First-principles data

MgTiN<sub>2</sub> (space group R-3m), spin-restricted | r²SCAN | density 4.26 g/cm³ | cohesive energy 5.56 eV/atom
Ag2Au3 (space group P4/m) | r2SCAN+rVV10 | magnetic moment 0.00 μB per atom
Y<sub>2</sub>GaGe (space group P2<sub>1</sub>/m) | r²SCAN (remark: 66% if the elements aren't told apart) | share of the equilibrium shape on its main form of face 33 %
Ir<sub>4</sub>Zn<sub>3</sub>Si(1 1 4) surface (space group I4/mmm) | r²SCAN | work function 5.06 eV
CuHg2GaS4 (space group Pmn21) | r2SCANh | formation energy -0.49 eV per atom
In32GeP31 (space group P-43m) | r2SCAN+rVV10 | shear modulus 29 GPa | Young's modulus 75 GPa
NdCrB4 (space group Pbam) | r2SCAN+rVV10 | elongation of the equilibrium shape 1.029 | flatness of the equilibrium shape 1.01 | share of the equilibrium shape on its main form of face 22 % | mean surface energy of the equilibrium shape 2.67 J/m² | formation energy of a 5 nm particle -0.368 eV per atom | sphericity of the equilibrium shape 0.95
In<sub>2</sub>Te (space group P-3m1) | r²SCAN | volume 31.1 Å³ per atom
MnRhGe(1 1 0) surface (space group Ima2) | r²SCAN | surface energy 1.56 J/m²
Ba<sub>3</sub>Ti<sub>3</sub>O<sub>8</sub> (space group Cmcm) | HSE06 | volume 14.4 Å³ per atom
Li2SnN2 (space group P-3m1) | r²SCAN | bulk modulus 127 GPa
zinc-blende BePo | the study of doping limits (r2SCAN, against HSE06's band edges) | n-type doping limit below the conduction-band bottom 0.96 eV | p-type doping limit above the valence-band top -0.86 eV | higher doping limit 0.96 eV
Cu<sub>8</sub>SiSe<sub>6</sub> (space group Pmn2<sub>1</sub>) | HSE06 | magnetic moment 0.00 μB per atom
Li2Ti3O7 (space group P21/m) | r²SCAN | shear modulus 58 GPa | Young's modulus 147 GPa
CrZrSbO<sub>6</sub> (space group P4<sub>2</sub>nm) | r2SCAN+U | density 5.78 g/cm³ | energy above competing phases 43 meV/atom
NaCu<sub>7</sub>In<sub>8</sub>Te<sub>16</sub>(1 1 2) surface (space group I-4) | r²SCAN | surface energy 0.36 J/m²
Ag<sub>3</sub>NSeO<sub>3</sub> (space group R3c) | HSE06 with spin-orbit coupling where it matters, over all directions | electron effective mass 0.46 electron masses
LuZnFeO<sub>4</sub> (space group P2/m) | HSE06 | formation energy -2.37 eV per atom
Ba2OBr2 (space group Ibam) | HSE06 | volume 32.0 Å³ per atom
RuSi<sub>15</sub>C<sub>16</sub> (space group I-43m) | r²SCAN | density 3.53 g/cm³ | energy above competing phases 126 meV/atom | cohesive energy 6.37 eV/atom
Sc<sub>2</sub>Al (space group P6<sub>3</sub>/mmc) | r²SCAN | shear modulus 51 GPa | Young's modulus 125 GPa
Th2CH2 (space group P-3m1) | r²SCAN | computed band gap 0.00 eV
ZrTaC(1 0 0) surface (space group C2/m) | r²SCAN | work function 4.64 eV
Ta<sub>4</sub>Ru (space group I4/m) | r²SCAN | density 16.10 g/cm³ | energy above competing phases 8 meV/atom | cohesive energy 7.88 eV/atom | states at Fermi level 0.57 per eV per atom